Computed values

- O12SbY6 [R-3, #148]: SevenNet-l3i5 (machine-learned potential) average volume per atom 14.0 Å^3/atom
- MnAlSn intermetallic [I4mm, #107]: GGA-PBEsol average volume per atom 15.1 Å^3/atom